{"compound": "CsRbMgCrH6", "space_group": "P3m1", "system": "spins alternating (10-11) planes", "method": "r²SCAN", "theoretical E_gap [eV]": 0.82}
{"compound": "monoclinic Ga₂Al₃BAs₆", "space_group": "Cm, No. 8", "system": "(010) biaxial strain, ε = +2.4%", "method": "PET-OMAD-S (machine-learned potential)", "E(ε) − E(0) [meV/atom]": 11.47, "average in-plane stress (σxx + σyy)/2 (tensile > 0) [GPa]": 3.535}
{"compound": "tetragonal MnCu₄Cd₅", "space_group": "P4/mmm, No. 123", "method": "PET-OMat-S (machine-learned potential)", "modulus of rigidity (Hill average) [GPa]": 23.88, "Young's modulus (Voigt–Reuss–Hill average) [GPa]": 65.23, "elastic constant C11 [GPa]": 94.07, "elastic constant C12 [GPa]": 69.50, "elastic constant C13 [GPa]": 78.76, "elastic constant C33 [GPa]": 85.32}
{"compound": "tetragonal Fe₅CoPd₂Ni₂", "space_group": "P4/mmm, No. 123", "system": "(001) biaxial strain, ε = +1%", "method": "PET-OMat-S (machine-learned potential)", "cell volume per atom [Å³/atom]": 12.4}
{"compound": "HfTi5Sn2O", "space_group": "Cm", "method": "optB88-vdW", "N(E) within ~0.2 eV of EF [states/eV per atom]": 0.954}
{"compound": "hexagonal Mg₃Y₃AuSi₂", "space_group": "P-62m, No. 189", "method": "PET-MAD-S 1.6 (machine-learned potential)", "bulk elastic modulus [GPa]": 69}
{"compound": "La3CuSnSe7", "space_group": "P63", "system": "-1% biaxial strain in the (0001) plane", "method": "PET-OMAD-S (machine-learned potential)", "E(ε) − E(0) [meV/atom]": 1.139, "average in-plane stress (σxx + σyy)/2 (tensile > 0) [GPa]": -0.679}
{"compound": "orthorhombic LiMgIr₄Sn₄", "space_group": "Pmm2, No. 25", "system": "(001) biaxial strain, ε = -1.5%", "method": "GGA-PBEsol", "N(E) within ~0.2 eV of EF [states/eV per atom]": 0.395, "average in-plane stress (σxx + σyy)/2 (tensile > 0) [GPa]": -2.442}
{"compound": "rhombohedral Ti₂CoCuAl₄", "space_group": "R-3m, No. 166", "system": "(11-20) biaxial strain, ε = -0.5%", "method": "GGA-PBEsol", "N(E) within ~0.2 eV of EF [states/eV per atom]": 0.824, "E(ε) − E(0) [meV/atom]": 0.367, "average in-plane stress (σxx + σyy)/2 (tensile > 0) [GPa]": -0.863}
{"compound": "tetragonal IrPdSi", "space_group": "P4/nmm, No. 129", "system": "at the lattice parameters of IrNiSi", "method": "r²SCAN", "average nearest-neighbor distance [Å]": 2.259, "⟨d⟩ from the Pd site to its 12 NNs [Å]": 2.553}
{"compound": "trigonal silicon carbide", "space_group": "P3m1, No. 156", "system": "under uniaxial strain of +2% in the [1-100] direction, other dimensions fixed", "method": "PBEsol+D3(BJ)", "me* [m_e]": 0.35, "lab value": "unstrained SiC (α, P63mc): electron mass 0.6 m_e (averaged effective mass)"}
{"compound": "BaCa3Ni6Cu2", "space_group": "R3m", "method": "MACE-MPA-0 (machine-learned potential)", "E_form [eV atom⁻¹]": -0.08}
{"compound": "triclinic WSI₄", "space_group": "P-1, No. 2", "method": "rev-vdW-DF2", "50th-percentile optical transition energy [eV]": 1.808}
{"compound": "hexagonal IrZn₂Ge", "space_group": "P6₃/mmc, No. 194", "method": "rMS-RPBEl", "N(E) within ~0.2 eV of EF [states/eV per atom]": 0.190}
{"compound": "tetragonal Mo₂Mn", "space_group": "I4/mmm, No. 139", "system": "at the lattice parameters of Nb₂Mn", "method": "GGA-PBEsol", "net spin moment [μB/atom]": 0.46}
{"compound": "orthorhombic MnFe₈Ni₃", "space_group": "Pmmm, No. 47", "method": "SevenNet-0 (machine-learned potential)", "E_form [eV atom⁻¹]": -0.01}
{"compound": "Ti3Sn", "space_group": "Pm-3m", "system": "on the lattice of Sc3Sn", "method": "LDA (VWN)", "N(E) within ~0.2 eV of EF [states/eV per atom]": 1.983, "⟨vF⟩ [10⁵ m/s]": 1.524, "largest on-site spin moment [Bohr magnetons]": 0.000}
{"compound": "tetragonal TaAsS", "space_group": "P4/nmm, No. 129", "method": "r²SCAN", "cell volume per atom [Å³/atom]": 17.3}
{"compound": "HfZr2Pd4As4", "space_group": "Pm", "method": "LDA", "E_form [eV atom⁻¹]": -0.89}
{"compound": "FeIr8", "space_group": "I4/mmm", "method": "GGA-PBEsol", "bulk elastic modulus [GPa]": 355}
{"compound": "trigonal LaAuSeSO₈", "space_group": "P3m1, No. 156", "method": "TM", "remark": "doubtful: it includes the strain energy of another functional's geometry", "E_form [eV atom⁻¹]": -1.39}
{"compound": "tetragonal Mo₄CrSi₃", "space_group": "I4/mcm, No. 140", "method": "SCAN", "N(E) within ~0.4 eV of EF [states/eV per atom]": 0.649}
{"compound": "tetragonal Cs₂Sr₂PAs", "space_group": "P4mm, No. 99", "method": "WC", "remark": "doubtful: it includes the strain energy of another functional's geometry", "E_form [eV atom⁻¹]": -0.79}
{"compound": "Mn6FeGaO2", "space_group": "Fm-3m", "method": "GGA-PBEsol", "bulk elastic modulus [GPa]": 107}
{"compound": "rhombohedral Cd₅Pb₂S₆Se", "space_group": "R3m, No. 160", "method": "PET-OMat-S+D3(BJ) (machine-learned potential)", "cell volume per atom [Å³/atom]": 28.1}
{"compound": "orthorhombic HgSbTe₂", "space_group": "Amm2, No. 38", "method": "GGA-PBEsol", "N(E) within ~0.2 eV of EF [states/eV per atom]": 0.416, "⟨vF⟩ [10⁵ m/s]": 8.116}
{"compound": "trigonal LaZrSbO₆", "space_group": "P312, No. 149", "method": "GGA-PBEsol", "lowest q = 0 optical phonon frequency ν_opt (minus sign if imaginary) [cm^-1]": 90.15}
{"compound": "Sn7Pb2Si5", "space_group": "R3m", "system": "on the lattice of Sn7Ge2Si5", "method": "BEEF-vdW", "N(E) within ~0.4 eV of EF [states/eV per atom]": 0.165}
{"compound": "orthorhombic K₂HfHF₅", "space_group": "Amm2, No. 38", "method": "MS1", "50th-percentile optical transition energy [eV]": 11.84}
{"compound": "monoclinic Y₂Re₂CSi₂", "space_group": "C2/m, No. 12", "system": "P = 9 GPa", "method": "GGA-PBEsol", "N(E) within ~0.2 eV of EF [states/eV per atom]": 0.514}
{"compound": "BaScSnF", "space_group": "P4/nmm", "method": "GLLB-SC", "remark": "doubtful", "harmonic mean of the directional hole effective masses [m_e]": 2.288}
{"compound": "rhombohedral Ag₂ZrCl₆", "space_group": "R-3, No. 148", "method": "GW (G₀W₀@r2SCAN)", "theoretical E_gap [eV]": 4.57}